ferroelectric orthorhombic hafnium(IV) oxide, Ta replacing Hf, charge -2, spin 1/2, about C1 symmetry, nucleus: Hf with 7 O at 2.05 to 2.44 Å, 3.09 Å from the atom with the most spin by DD-PBE0 on HSE06 geometries (remark: hardly checked against measurements for such a metal; this charge is never the stable one; the electron may be partly the host's own; the isotropic part lacks core polarization) => isotropic ¹⁷⁷Hf hyperfine coupling a 20.0 MHz, axial ¹⁷⁷Hf hyperfine coupling b (A∥ = a + 2b) 3.95 MHz